First-principles data

Task: estimate the r2SCAN+SOC result for free holes in In2Ag2TeS3 in C2 (remark: The undoped crystal's own electrons and holes change the coefficient by 10 μV/K or more up to 10¹⁹ per cm³ at 900 K, and the second set's often at heavier doping and lower temperature too. Those values hang on the gap, and on giving electrons and holes the same relaxation time. r2SCAN usually makes a gap too narrow. HSE06 gives these bands a gap of 1.29 eV).
Answer: absolute Seebeck coefficient S(T = 600 K) at doping level N = 1e+18 cm⁻³ 638 μV K⁻¹, absolute Seebeck coefficient S(T = 600 K) at doping level N = 1e+19 cm⁻³ 444 μV K⁻¹, absolute Seebeck coefficient S(T = 600 K) at doping level N = 1e+20 cm⁻³ 264 μV K⁻¹ and absolute Seebeck coefficient S(T = 600 K) at doping level N = 1e+21 cm⁻³ 131 μV K⁻¹

Q: What does HSE06+SOC give for electrons in D022 NbAl3 in I4/mmm?
A: The absolute Seebeck coefficient S(T = 600 K) at doping level N = 1e+18 cm⁻³ is 8 μV K⁻¹, the absolute Seebeck coefficient S(T = 600 K) at doping level N = 1e+19 cm⁻³ is 7 μV K⁻¹, the absolute Seebeck coefficient S(T = 600 K) at doping level N = 1e+20 cm⁻³ is 5 μV K⁻¹ and the absolute Seebeck coefficient S(T = 600 K) at doping level N = 1e+21 cm⁻³ is -24 μV K⁻¹.

Task: estimate the HSE06+SOC result for holes in K5CuSb2 in R-3m.
Answer: absolute Seebeck coefficient S(T = 600 K) at doping level N = 1e+18 cm⁻³ 644 μV K⁻¹, absolute Seebeck coefficient S(T = 600 K) at doping level N = 1e+19 cm⁻³ 448 μV K⁻¹, absolute Seebeck coefficient S(T = 600 K) at doping level N = 1e+20 cm⁻³ 262 μV K⁻¹ and absolute Seebeck coefficient S(T = 600 K) at doping level N = 1e+21 cm⁻³ 127 μV K⁻¹

Q: What does HSE06+SOC give for holes in SrNb4O11 in P6322?
A: The absolute Seebeck coefficient S(T = 600 K) at doping level N = 1e+18 cm⁻³ is 765 μV K⁻¹, the absolute Seebeck coefficient S(T = 600 K) at doping level N = 1e+19 cm⁻³ is 567 μV K⁻¹, the absolute Seebeck coefficient S(T = 600 K) at doping level N = 1e+20 cm⁻³ is 372 μV K⁻¹ and the absolute Seebeck coefficient S(T = 600 K) at doping level N = 1e+21 cm⁻³ is 192 μV K⁻¹.

Task: estimate the r2SCAN+SOC result for negative charge carriers (e⁻) in BeZn3S4 in I-42m.
Answer: absolute Seebeck coefficient S(T = 600 K) at doping level N = 1e+18 cm⁻³ -409 μV K⁻¹, absolute Seebeck coefficient S(T = 600 K) at doping level N = 1e+19 cm⁻³ -220 μV K⁻¹ and absolute Seebeck coefficient S(T = 600 K) at doping level N = 1e+20 cm⁻³ -103 μV K⁻¹

Task: estimate the HSE06+SOC result for negative charge carriers (e⁻) in spinel zinc indate in Fd-3m.
Answer: absolute Seebeck coefficient S(T = 600 K) at doping level N = 1e+18 cm⁻³ -399 μV K⁻¹, absolute Seebeck coefficient S(T = 600 K) at doping level N = 1e+19 cm⁻³ -209 μV K⁻¹ and absolute Seebeck coefficient S(T = 600 K) at doping level N = 1e+20 cm⁻³ -68 μV K⁻¹

Q: What does HSE06+SOC give for holes in Al2GeO4 in Ama2?
A: The absolute Seebeck coefficient S(T = 600 K) at doping level N = 1e+18 cm⁻³ is 774 μV K⁻¹, the absolute Seebeck coefficient S(T = 600 K) at doping level N = 1e+19 cm⁻³ is 576 μV K⁻¹, the absolute Seebeck coefficient S(T = 600 K) at doping level N = 1e+20 cm⁻³ is 378 μV K⁻¹ and the absolute Seebeck coefficient S(T = 600 K) at doping level N = 1e+21 cm⁻³ is 185 μV K⁻¹.

Task: estimate the r2SCAN+SOC result for electrons in Cu2HgSnS4 in Pmn21 (remark: The undoped crystal's own electrons and holes change the coefficient by 10 μV/K or more up to 10¹⁸ per cm³ at 300 K, up to 10¹⁹ at 600 K and up to 10¹⁹ at 900 K, and the second set's often at heavier doping and lower temperature too. Those values hang on the gap, and on giving electrons and holes the same relaxation time. r2SCAN usually makes a gap too narrow. HSE06 gives these bands a gap of 0.74 eV).
Answer: absolute Seebeck coefficient S(T = 600 K) at doping level N = 1e+18 cm⁻³ -81 μV K⁻¹ and absolute Seebeck coefficient S(T = 600 K) at doping level N = 1e+19 cm⁻³ -93 μV K⁻¹

Task: estimate the r2SCAN+SOC result for holes in In4GeS3 in I4/mmm (remark: The undoped crystal's own electrons and holes change the coefficient by 10 μV/K or more up to 10²¹ per cm³ at 300 K, up to 10²¹ at 600 K and up to 10²¹ at 900 K, and the second set's often at heavier doping and lower temperature too. Those values, of which some even have their sign reversed, hang on the overlap, and on giving electrons and holes the same relaxation time. r2SCAN can close a real gap. HSE06 gives these bands no gap).
Answer: absolute Seebeck coefficient S(T = 600 K) at doping level N = 1e+18 cm⁻³ -5 μV K⁻¹, absolute Seebeck coefficient S(T = 600 K) at doping level N = 1e+19 cm⁻³ -5 μV K⁻¹, absolute Seebeck coefficient S(T = 600 K) at doping level N = 1e+20 cm⁻³ -5 μV K⁻¹ and absolute Seebeck coefficient S(T = 600 K) at doping level N = 1e+21 cm⁻³ -7 μV K⁻¹

Task: estimate the HSE06+SOC result for electrons in K2SbF5 in Cmcm.
Answer: absolute Seebeck coefficient S(T = 600 K) at doping level N = 1e+18 cm⁻³ -674 μV K⁻¹, absolute Seebeck coefficient S(T = 600 K) at doping level N = 1e+19 cm⁻³ -476 μV K⁻¹, absolute Seebeck coefficient S(T = 600 K) at doping level N = 1e+20 cm⁻³ -284 μV K⁻¹ and absolute Seebeck coefficient S(T = 600 K) at doping level N = 1e+21 cm⁻³ -132 μV K⁻¹

Task: estimate the HSE06 result for free holes in Cu2SmLiP2 in P-3m1.
Answer: absolute Seebeck coefficient S(T = 600 K) at doping level N = 1e+18 cm⁻³ -14 μV K⁻¹, absolute Seebeck coefficient S(T = 600 K) at doping level N = 1e+19 cm⁻³ -13 μV K⁻¹, absolute Seebeck coefficient S(T = 600 K) at doping level N = 1e+20 cm⁻³ -8 μV K⁻¹ and absolute Seebeck coefficient S(T = 600 K) at doping level N = 1e+21 cm⁻³ 42 μV K⁻¹

Task: estimate the HSE06+SOC result for negative charge carriers (e⁻) in silicon ditelluride (SiTe2) in I-42d.
Answer: absolute Seebeck coefficient S(T = 600 K) at doping level N = 1e+18 cm⁻³ -551 μV K⁻¹, absolute Seebeck coefficient S(T = 600 K) at doping level N = 1e+19 cm⁻³ -355 μV K⁻¹, absolute Seebeck coefficient S(T = 600 K) at doping level N = 1e+20 cm⁻³ -172 μV K⁻¹ and absolute Seebeck coefficient S(T = 600 K) at doping level N = 1e+21 cm⁻³ -51 μV K⁻¹

Task: estimate the HSE06+SOC result for free holes in Ti3O8Se in P1.
Answer: absolute Seebeck coefficient S(T = 600 K) at doping level N = 1e+18 cm⁻³ 758 μV K⁻¹, absolute Seebeck coefficient S(T = 600 K) at doping level N = 1e+19 cm⁻³ 560 μV K⁻¹, absolute Seebeck coefficient S(T = 600 K) at doping level N = 1e+20 cm⁻³ 362 μV K⁻¹ and absolute Seebeck coefficient S(T = 600 K) at doping level N = 1e+21 cm⁻³ 165 μV K⁻¹

Task: estimate the HSE06+SOC result for free holes in ScTlSe2 in R-3m.
Answer: absolute Seebeck coefficient S(T = 600 K) at doping level N = 1e+18 cm⁻³ 422 μV K⁻¹, absolute Seebeck coefficient S(T = 600 K) at doping level N = 1e+19 cm⁻³ 231 μV K⁻¹ and absolute Seebeck coefficient S(T = 600 K) at doping level N = 1e+20 cm⁻³ 81 μV K⁻¹

Q: What does HSE06+SOC give for free holes in defect chalcopyrite mercury gallium sulfide in I-4?
A: The absolute Seebeck coefficient S(T = 600 K) at doping level N = 1e+18 cm⁻³ is 754 μV K⁻¹, the absolute Seebeck coefficient S(T = 600 K) at doping level N = 1e+19 cm⁻³ is 556 μV K⁻¹, the absolute Seebeck coefficient S(T = 600 K) at doping level N = 1e+20 cm⁻³ is 360 μV K⁻¹ and the absolute Seebeck coefficient S(T = 600 K) at doping level N = 1e+21 cm⁻³ is 175 μV K⁻¹.

Q: What does r2SCAN+SOC give for free holes in BiAsSe3 in P21/m (remark: The undoped crystal's own electrons and holes change the coefficient by 10 μV/K or more up to 10¹⁹ per cm³ at 600 K and up to 10²⁰ at 900 K, and the second set's often at heavier doping and lower temperature too. Those values hang on the gap, and on giving electrons and holes the same relaxation time. r2SCAN usually makes a gap too narrow. HSE06 gives these bands a gap of 0.67 eV)?
A: The absolute Seebeck coefficient S(T = 600 K) at doping level N = 1e+18 cm⁻³ is 182 μV K⁻¹, the absolute Seebeck coefficient S(T = 600 K) at doping level N = 1e+19 cm⁻³ is 420 μV K⁻¹, the absolute Seebeck coefficient S(T = 600 K) at doping level N = 1e+20 cm⁻³ is 246 μV K⁻¹ and the absolute Seebeck coefficient S(T = 600 K) at doping level N = 1e+21 cm⁻³ is 91 μV K⁻¹.